one helium atom introduced into the amorphous Ta₂N structure, mean value for the set of cells / r²SCAN (remark: not checked against measurements; a cell of the glass isn't fully settled; the settled glass's own saddles weren't calculated, which makes the barrier unsure; a most stable site has a host atom moved to another place, and a lower one may have been missed; one hop may have a higher saddle; a learned potential made the glass) / zero-point correction to the activation energy of diffusion 0.01 eV